Simulation summary

Q: What does HSE give for a Si dangling bond (backed by two Si and one O) with added O near the interface of HfO2/SiO2 on Si(001) (0.5 Å deep in Si, interface 4, bottom Si(001)/SiO₂ interface) (remark: one site in one model; the site was built around H, so may be tight; a lower structure may be missing; the passivant also bonds to other atoms; includes a wider rearrangement of the stack; not checked against measurements)?
A: The energy change on passivation, with atoms exchanged with O₂ molecules and the Fermi level at the centre of the silicon band gap (negative if energy is released) is -3.53 eV and the passivation ΔE (exothermic negative) for reaction with H₂O giving off H₂, Fermi level at gap center of silicon is -0.92 eV.